compound	symmetry	case	theory	result
LaRhAl5	P4/mmm	Zn substituting for Al (3-fold site), 1 in 20	HSE06 hybrid DFT	average DOS within approximately ±0.4 eV of the Fermi level 0.236 states/eV per atom
Al₈PtCuGd₂Ge₄	C2/m	-	HISS	average DOS within approximately ±0.4 eV of the Fermi level 0.145 states/eV per atom; spin polarization near the Fermi level 12.58 %; highest spin magnetic moment among all atomic sites 7.116 Bohr magnetons
Ca-Pd-Zn compound Ca₂Pd₃Zn	R3̄m	neutral Ca monovacancy, 24 atoms/cell	DFT (PBEsol)	average DOS within approximately ±0.4 eV of the Fermi level 0.356 states/eV per atom
MoCu3Se4	P-43m	neutral Cu-on-Se antisite, 32-atom cell	DFT (PBEsol)	average DOS within approximately ±0.4 eV of the Fermi level 0.627 states/eV per atom